Within DFT (r2SCAN), an O atom (of a hydroxyl; neighbours Zn at 2.01 Å (which has 4 O), In at 2.19 Å (6 O), Zn at 2.28 Å (5 O); H at 0.974 Å; 0.97 Å from the defect) at an O vacancy holding two H (charge +2; as one H on metal and a hydroxyl; the missing O was bonded to 2 Ga and 1 Zn; nearest metals Ga at 1.8 Å, Zn at 1.9 Å, Ga at 2.0 Å, Ga at 3.2 Å and Ga at 3.4 Å) in a-InGaZnO (In:Ga:Zn = 1:1:4) (remark: such values missed their lab check; a learned potential made the glass) is found to have an oxygen-17 quadrupolar coupling C_Q of -5.68 MHz and an electric field gradient asymmetry parameter of 0.72. the surface reaction SiCl₃N(CH₃)₂_ads → SiCl₂N(CH₃)₂_ads + Cl_ads on CoSi(100), Co/Si termination was studied in RPBE//rev-vdW-DF2 (remark: DFT didn't follow the whole path), where its E_TS − E(gas-phase reactant) equals 0.83 eV.